Computed values

We ran r2SCAN on the 54 Zn atoms in amorphous In-Zn-O with In:Zn = 1:3 (pristine structure from quench run 3) (remark: not checked against measurements; a learned potential made the glass) and found that its standard deviation of the initial-state Zn 1s core-level shift across atoms is 0.31 eV, its minimum initial-state Zn 1s binding energy shift relative to the mean is -0.77 eV and its maximum ΔEB(Zn 1s) (initial-state, relative to the atoms' mean) is 0.88 eV.